Within PBEsol on HSE06 geometries, gallium-site lithium paired with gallium-site boron in GaN (gallium nitride) (charge -1, spin 1/2, about C1 symmetry, nucleus: Ga with 4 N at 1.94 to 2.00 Å, 3.27 Å from the atom with the most spin) (remark: the sign means little, as η is near 1) is found to have a C_Q(⁶⁹Ga) of 6.54 MHz.
Within PBEsol on HSE06 geometries, Cl on O's site next to Zn on Ga's site in β-Ga2O3 [C2/m] (charge +1, spin 1/2, on the Ga site with 4 O at a mean 1.84 Å and the O site with 3 Ga at a mean 1.91 Å, about C1 symmetry, nucleus: Ga with 4 O at 1.81 to 1.89 Å, 3.26 Å from the atom with the most spin) (remark: the sign means little, as η is near 1) is found to have a C_Q(⁶⁹Ga) of -24.4 MHz.